GGA-PBEsol run on Co4 Fe1 Ga5 (#123) finished: net spin moment = 0.02 Bohr magnetons per atom